Formula	Space group	Theory	Result
TiVC	I4̄2d, tetragonal	phonons alone in r2SCAN, at 300 K	mean free path of electrons at 300 K 4.3 nm; phonon-limited resistivity at 300 K 44.25 μΩ cm
ScIrSi	Pnma	phonons alone in PBEsol, at 300 K	mean free path of electrons at 300 K 5.8 nm
BaRh2B2	I4/mmm	phonons alone in r2SCAN, at 300 K	mean free path of electrons at 300 K 12.5 nm; phonon-limited resistivity at 300 K 24.94 μΩ cm
Sc₂TiN₂	Immm, orthorhombic	phonons alone in PBEsol, at 300 K	mean free path of electrons at 300 K 5.4 nm
TiMoB₂	Amm2, orthorhombic	phonons alone in PBEsol, at 300 K	mean free path of electrons at 300 K 19.9 nm
Y2PS	R-3m	phonons alone in r2SCAN, at 300 K	mean free path of electrons at 300 K 10.9 nm; phonon-limited resistivity at 300 K 14.91 μΩ cm
TiPt₈	I4/mmm, tetragonal	the Boltzmann equation for a metal (on r2SCAN's electron-phonon coupling, with PBEsol's spin-orbit correction)	mean free path of electrons at 300 K 5.6 nm; phonon-limited resistivity at 300 K 19.16 μΩ cm; resistivity at 300 K of a square wire 8 nm wide in r2SCAN, with any correction for spin-orbit coupling 25.7 μΩ cm; Drude lifetime of the electrons at 300 K in r2SCAN, with any correction for spin-orbit coupling 11.3 fs; ratio of the highest to the lowest resistivity by direction in r2SCAN, with any correction for spin-orbit coupling 1.23; phonon-limited resistivity at 300 K along the best direction in r2SCAN, with any correction for spin-orbit coupling 16.73 μΩ cm
A15 V3As	Pm-3n	phonons alone in PBEsol, at 300 K	mean free path of electrons at 300 K 4.3 nm
Rh₇Sn	Fm3̄m, cubic	the Boltzmann equation for a metal (on r2SCAN's electron-phonon coupling, with PBEsol's spin-orbit correction)	mean free path of electrons at 300 K 5.8 nm; phonon-limited resistivity at 300 K 11.18 μΩ cm; resistivity at 300 K of a square wire 8 nm wide in r2SCAN, with any correction for spin-orbit coupling 19.4 μΩ cm; Drude lifetime of the electrons at 300 K in r2SCAN, with any correction for spin-orbit coupling 10.6 fs; ratio of the highest to the lowest resistivity by direction in r2SCAN, with any correction for spin-orbit coupling 1.00; phonon-limited resistivity at 300 K along the best direction in r2SCAN, with any correction for spin-orbit coupling 11.18 μΩ cm
Ti₃MoAl₂	P3̄m1, trigonal	phonons alone in PBEsol, at 300 K	mean free path of electrons at 300 K 8.1 nm
Nb₄Pd₅	I4/mmm, tetragonal	phonons alone in r2SCAN, at 300 K	mean free path of electrons at 300 K 2.2 nm; phonon-limited resistivity at 300 K 79.51 μΩ cm
Sc₂MgO	P6₃/mmc, hexagonal	phonons alone in r2SCAN, at 300 K	mean free path of electrons at 300 K 7.8 nm